Compound & Case & Functional & Remark & O 1s core-level shift (CLS) from the mean O binding energy in the pristine film [eV] \\
\hline
amorphous InGaZnO$_{4}$ generated with a cooling rate of 3 K/ps & O atom (neighbours Zn at 1.84 Å (which has 4 O), Zn at 1.91 Å (4 O), In at 2.03 Å (5 O); 2.3 Å from the defect) at an O vacancy holding one H (charge -1; as H on metal; the missing O was bonded to 2 In and 1 Zn; nearest metals In at 1.8 Å, In at 1.8 Å, Zn at 2.0 Å, Ga at 3.0 Å and Ga at 3.4 Å) & r2SCAN ΔSCF & not checked against measurements; a learned potential made the glass; metals trap two of the electrons, and in HSE06 such forms are almost never as stable as charge +1; without the cell's charged background, about 0.2 eV higher per unit of positive charge & -0.91 \\